Calculated properties

According to DD-PBE0 on HSE06 geometries, Tc<sub>Sn</sub> in cassiterite (tin dioxide) (charge +1, spin 1, about C2h symmetry, nucleus: Tc with 6 O at 1.94 to 1.99 Å, part of the defect and with the most spin) (remark: transition-metal guests' couplings missed their lab check; the orbital term is left out, and may be large) has an isotropic ⁹⁹Tc hyperfine coupling a of -317 MHz and an axial ⁹⁹Tc hyperfine coupling b (A∥ = a + 2b) of 60.4 MHz.
According to r2SCAN on HSE06 geometries, Tc replacing Zn in zincite (ZnO) (charge +3, spin 1, about C3v symmetry, nucleus: Tc with 5 O at 1.83 to 2.11 Å, part of the defect and with the most spin) (remark: transition-metal guests' couplings missed their lab check; the orbital term is left out, and may be large) has an isotropic ⁹⁹Tc hyperfine coupling a of -315 MHz and an axial ⁹⁹Tc hyperfine coupling b (A∥ = a + 2b) of 57.0 MHz.